Computed values

Q: What does r2SCAN-L give for the (100) facet of ordered GaP$_{0.4}$Sb$_{0.6}$ in Imm2 (6.2-Å-thick slab)?
A: The valence band maximum below the vacuum level is 5.0 eV.

Task: estimate the PBEsol+D3(BJ) result for the (11-20) facet of Mg$_{2}$PbS$_{3}$ in P-3m1 (9.5-Å-thick slab).
Answer: valence band maximum below the vacuum level 4.5 eV

Task: estimate the r2SCAN+D3(BJ)-ATM result for the (010) surface of La2ScTiO6 in P21/c (8.5 Å film).
Answer: valence band maximum below the vacuum level 2.9 eV

Q: What does DFT-r2SCAN give for the (11-20) facet of ordered Ga$_{0.4}$Al$_{0.6}$As$_{0.4}$Sb$_{0.6}$ in R3m (6.3-Å-thick slab)?
A: The valence band maximum below the vacuum level is 5.2 eV.

Q: What does TM give for a sheet of CoI$_{3}$ in R-3 (2-layer)?
A: The valence band maximum below the vacuum level is 5.5 eV.

Task: estimate the DFT-PBEsol result for the (110) facet of ZrGeO$_{4}$ (zirconium orthogermanate) in I4$_{1}$/amd (4.7-Å-thick slab).
Answer: valence band maximum below the vacuum level 7.7 eV

Task: estimate the EV93 result for the (001) facet of RbZnI$_{3}$ in C2/m (17.5-Å-thick slab).
Answer: valence band maximum below the vacuum level 5.7 eV

Task: estimate the HSE12s result for a sheet of In4Se3S in P2/m (1 layer) (remark: doubtful).
Answer: valence band maximum below the vacuum level 6.6 eV

Q: What does DFT-PBEsol give for the (010) facet of BiGaO$_{3}$ in Pmc2$_{1}$ (5.9-Å-thick slab)?
A: The valence band maximum below the vacuum level is 5.2 eV.

Task: estimate the DFT-r2SCAN result for the (100) facet of MgBeZn$_{2}$O$_{4}$ in I-42m (11.0-Å-thick slab).
Answer: valence band maximum below the vacuum level 6.4 eV

Task: estimate the DFT-PBEsol result for the (001) facet of InHBr in C2/m (4.5-Å-thick slab).
Answer: valence band maximum below the vacuum level 5.5 eV

Task: estimate the vdW-DF-cx result for the (110) surface of La2Ti2O7 in C2/m (17.3 Å film).
Answer: valence band maximum below the vacuum level 5.9 eV

Task: estimate the HISS result for the (10-10) facet of RbKNaSb in P-3m1 (4.9-Å-thick slab).
Answer: valence band maximum below the vacuum level 1.9 eV

Q: What does DFT-HSE06 give for the (010) facet of Nb$_{2}$Te$_{3}$ in C2/m (3.6-Å-thick slab)?
A: The valence band maximum below the vacuum level is 5.0 eV.

Task: estimate the N12-SX result for the (010) facet of Sr$_{2}$ZnNAs in P2$_{1}$/m (8.0-Å-thick slab).
Answer: valence band maximum below the vacuum level 3.6 eV

Q: What does HISS+SOC give for a sheet of Li$_{2}$TeCl$_{6}$ in P-31m (2-layer)?
A: The valence band maximum below the vacuum level is 8.0 eV.

Task: estimate the DFT-PBEsol result for the (11-20) facet of CdIn$_{4}$Sb$_{4}$S in R3m (6.8-Å-thick slab).
Answer: valence band maximum below the vacuum level 4.8 eV

Q: What does MS0 give for the (11-20) surface of SrCrF6 in R-3m (3.6 Å film)?
A: The valence band maximum below the vacuum level is 8.1 eV.

Task: estimate the DFT-PBEsol result for the (010) facet of CaYO$_{4}$ in Cm (7.5-Å-thick slab).
Answer: valence band maximum below the vacuum level 5.0 eV

Task: estimate the SOGGA result for the (001) facet of Sr$_{2}$Sn in Pnma (20.0-Å-thick slab).
Answer: valence band maximum below the vacuum level 2.5 eV

Q: What does DFT-HSE06 give for a (11-20) film of FrZnBi (about 9 Å thick, with P for the outermost Bi)?
A: The valence band maximum below the vacuum level is 3.5 eV.

Task: estimate the r2SCAN+D3(BJ) result for the (010) surface of Ag4SiSe4 in Cm (8.8 Å film).
Answer: valence band maximum below the vacuum level 5.7 eV

Task: estimate the HISS result for the (100) facet of Cs$_{2}$NiBr$_{5}$ in I4mm (7.5-Å-thick slab).
Answer: valence band maximum below the vacuum level 7.2 eV

Q: What does HLE17 give for the (110) facet of Cu$_{2}$SnS$_{2}$Se in Cmc2$_{1}$ (5.8-Å-thick slab)?
A: The valence band maximum below the vacuum level is 6.6 eV.

Q: What does HSE03 give for a sheet of tetragonal MoFeO4Cl in P4/nmm (2L) (remark: not the ground state)?
A: The valence band maximum below the vacuum level is 9.0 eV.

Q: What does DFT-r2SCAN give for the (010) surface of Rb2CdZn2S4 in C2/m (5.8 Å film)?
A: The valence band maximum below the vacuum level is 3.8 eV.

Q: What does DFT-PBEsol give for the (010) facet of Rb$_{2}$LiAs in Cmcm (20.5-Å-thick slab)?
A: The valence band maximum below the vacuum level is 1.9 eV.

Q: What does HSE12 give for a sheet of ZrSnTe$_{4}$ in Cmc2$_{1}$ (1 ML)?
A: The valence band maximum below the vacuum level is 5.1 eV.

Task: estimate the r2SCAN+D3(BJ)-ATM+SOC result for the (10-10) facet of KSrSb in P6$_{3}$/mmc (15.0-Å-thick slab).
Answer: valence band maximum below the vacuum level 3.6 eV

Task: estimate the LDA+U result for a sheet of NiBi$_{2}$F$_{8}$.
Answer: valence band maximum below the vacuum level 8.5 eV

Task: estimate the DFT-r2SCAN result for the (100) surface of In2PSb in C2 (4.4 Å film).
Answer: valence band maximum below the vacuum level 5.3 eV

Q: What does vdW-DF3-opt2 give for the (11-20) surface of CaGeO3 in R-3 (10.3 Å film)?
A: The valence band maximum below the vacuum level is 6.4 eV.